Calculations on Mn4Fe5 [#11] with r²SCAN yield a ρ_calc of 7.28 g/cm³, an energy relative to the most stable decomposition products of 80 meV atom⁻¹, a cohesive energy E_c of 3.95 eV atom⁻¹ and a N(E_F) of 0.60 per eV per atom.
Calculations on Ir2MnSn [P4/mmm] with r²SCAN yield a formation enthalpy of -0.3 eV atom⁻¹.
With r²SCAN, we obtain for NbAuSn2 [#152] a calculated energy gap of 0.0 eV.
With r2SCAN+U, we obtain for Mn5CrO6 [#131] a formation enthalpy of -1.9 eV atom⁻¹.
Calculations on Li4BaTe3 [#123] with r2SCAN+rVV10 yield a ρ_calc of 4.35 g/cm³ and a cohesive energy E_c of 3.42 eV atom⁻¹.
Calculations on the (10-14) surface of VCrAl [#164] with r²SCAN yield a vacuum work function of 4.1 eV.
With r²SCAN, we obtain for ZnHfN [#51] a net magnetic moment μ of 0.0 μ_B/atom.
With r²SCAN, we obtain for ScFeRh2Al2 [#123] a maximum atomic magnetic moment μ_max of 2.16 μB, a magnetization of 0.00 T, an absolute value of the spin polarization at E_F of 0.00 % and an energy of the lowest non-ferromagnetic order relative to the ferromagnetic state of -65 meV per magnetic atom.
Calculations on tantalum dinitride [#187] with r²SCAN yield a V/N of 10 A^3/atom.
With r²SCAN, we obtain for Mn3Ni24Ge5 [#166] a shear modulus of 96 GPa and an E-modulus of 249 GPa.
With HSE, we obtain for C5H4 [#11] a calculated energy gap of 5.1 eV.
With r2SCAN+U, we obtain for SrY2NiO5 [#62] a V/N of 13 A^3/atom.
With r²SCAN, we obtain for NbBe12 [#226] a net magnetic moment μ of 0.0 μ_B/atom.
With r²SCAN, we obtain for MgPtF5 [#1] a net magnetic moment μ of 0.0 μ_B/atom.
Calculations on copper germanide [#221] with r²SCAN yield a ρ_calc of 8.82 g/cm³, a cohesive energy E_c of 3.86 eV atom⁻¹ and a N(E_F) of 0.296 per eV per atom.
With r²SCAN, we obtain for CrRu3 [#194] (without spin polarization) a V/N of 13 A^3/atom.
Calculations on PtSi2P4 [Pca21] with r2SCAN+rVV10 yield a net magnetic moment μ of 0.0 μ_B/atom.
With derived from evGW0 from r2SCAN and from G0W0 from r2SCAN, we obtain for Hf2N2S [#164] an E_g(evGW0) − E_g(G0W0) of 0.08 eV.
Calculations on Y4CoPd3Sb4 [#215] with r2SCAN+rVV10 yield a formation enthalpy of -1.1 eV atom⁻¹.
Calculations on VSBr [Pmmn] with r2SCAN+rVV10 yield a ρ_calc of 4.05 g/cm³ and a cohesive energy E_c of 4.32 eV atom⁻¹.
Calculations on MoCrB4 [#156] with r²SCAN yield a V/N of 8 A^3/atom.
With r²SCAN, we obtain for CeBN [#63] (without spin polarization) a formation enthalpy of -1.3 eV atom⁻¹.
Calculations on Ba3Sr4La3Gd3NiTe12 [#1] with r²SCAN yield a ρ_calc of 5.68 g/cm³, an energy relative to the most stable decomposition products of 66 meV atom⁻¹, a cohesive energy E_c of 4.40 eV atom⁻¹ and a N(E_F) of 0.25 per eV per atom.
Calculations on V5Os3B12 [#187] with r²SCAN yield an incompressibility of 307 GPa.